Simulation summary

amorphous Si3N4 with 4.3 NH2 and 4.3 NH per nm², reaction Ir(MeCp)(chd) → Ir(MeCp)* + chd (Ir(MeCp)(chd) = (1,3-cyclohexadiene)(methylcyclopentadienyl)iridium), 1.16 nm² cell / r2SCAN+rVV10 (remark: one patch of a glass that a learned potential made; the saddle covers only part of the step; the slab has a lower form) / Ir-N distance at the transition state (a bond that the reaction forms): 2.50 Å / Ir-C distance at the transition state (a bond that the reaction breaks, shortest of 4): 2.24 Å / Ir-C distance at the transition state (a bond that the reaction breaks, longest of 4): 3.87 Å / lower bound on the transition state's imaginary frequency: 97 cm-1